Simulation summary

[DD-PBE0 on HSE06 geometries] h-BN (P63/mmc), Be on B's site next to Be on B's site, at the measured lattice, charge +1, spin 3/2, about C1 symmetry, nucleus: N with 1 B at 1.43 Å and 2 Be at 1.58 to 1.62 Å, with the most spin: a_iso(¹⁴N) = 8.05 MHz, ¹⁴N dipolar HFCC A_dip (A∥ = A_iso + 2A_dip) = 11.7 MHz, C_Q(¹⁴N) = 5.85 MHz, Voronoi atomic spin population ρ = 0.766 electrons
[DD-PBE0 on HSE06 geometries] wurtzite AlN (P6₃mc), gallium–lithium complex (Ga_Al–Li_Al), charge +1, spin 3/2, about Cs symmetry, nucleus: N with 3 Al at 1.87 Å and 1 Li at 2.01 Å, 3.28 Å from the atom with the most spin: a_iso(¹⁴N) = 5.35 MHz, ¹⁴N dipolar HFCC A_dip (A∥ = A_iso + 2A_dip) = 3.62 MHz, C_Q(¹⁴N) = 1.42 MHz, Voronoi atomic spin population ρ = 0.261 electrons
[PBEsol on HSE06 geometries] wurtzite GaN, aluminum–lithium complex (Al_Ga–Li_Ga), charge 0, spin 1, about C1 symmetry, nucleus: N with 3 Ga at 1.95 Å and 1 Li at 2.32 Å, with the most spin, mean of 2 alike: a_iso(¹⁴N) = 7.27 MHz, ¹⁴N dipolar HFCC A_dip (A∥ = A_iso + 2A_dip) = 10.8 MHz, C_Q(¹⁴N) = 1.59 MHz, Voronoi atomic spin population ρ = 0.488 electrons
[r²SCAN on HSE06 geometries] monoclinic HfO₂, indium–nitrogen complex (In_Hf–N_O), charge +1, spin 1/2, on the O site with 3 Hf at a mean 2.08 Å, about C1 symmetry, nucleus: N with 1 O at 1.39 Å and 2 Hf at 2.14 to 2.25 Å, part of the defect and with the most spin (remark: in a test radical the isotropic part was over 25% off the all-electron value): a_iso(¹⁴N) = 58.2 MHz, ¹⁴N dipolar HFCC A_dip (A∥ = A_iso + 2A_dip) = 40.6 MHz
[HSE06] β-Si₃N₄, silicon-site scandium (Sc_Si), charge 0, spin 1/2, about Cs symmetry, nucleus: N with 3 Si at 1.71 to 1.74 Å, 2.74 Å from the atom with the most spin, mean of 2 alike: a_iso(¹⁴N) = 0.33 MHz, ¹⁴N dipolar HFCC A_dip (A∥ = A_iso + 2A_dip) = 1.43 MHz, C_Q(¹⁴N) = -2.27 MHz, electric field gradient asymmetry parameter = 0.15, Voronoi atomic spin population ρ = 0.021 electrons, integrated p spin density inside the atomic PAW sphere = 0.016 electrons